Calculated properties

Fe5SiB2 (001) [#140], slab: large
functional: learned potential, on a structure that it relaxed and DFT didn't
MLIP adsorption energy of O (MLIP-relaxed structure, no DFT relaxation): -0.36 eV

titanium cobalt boride (Ti2Co21B6) [#225], (111) facet, slab: large
functional: learned potential, on a structure that it relaxed and DFT didn't
MLIP adsorption energy of O (MLIP-relaxed structure, no DFT relaxation): -0.87 eV

quadruple perovskite YCu3Fe4O12 (110) [#204], slab: large
functional: learned potential, on a structure that it relaxed and DFT didn't
MLIP adsorption energy of O (MLIP-relaxed structure, no DFT relaxation): 2.906 eV
MLIP adsorption energy of OOH at the MLIP-relaxed geometry, without DFT relaxation: 4.22 eV
MLIP adsorption energy of O relative to that of OOH (MLIP-relaxed structure, no DFT relaxation): -1.31 eV

La2Ni3 [Cmce], (010) surface, slab: large
functional: learned potential, on a structure that it relaxed and DFT didn't
MLIP adsorption energy of O (MLIP-relaxed structure, no DFT relaxation): -2.89 eV